Simulation summary

Al2SnO5 (No. 15)
functional: DFT (r2SCAN)
calculated bandgap: 3.8 eV

V5SiSb2 (No. 140)
functional: DFT (r2SCAN)
calculated bandgap: 0.0 eV

Au3I2Cl (No. 67)
functional: hybrid DFT (HSE06)
calculated bandgap: 2.4 eV

Ca5Mn2O8 (No. 71)
functional: DFT (r2SCAN)
calculated bandgap: 1.2 eV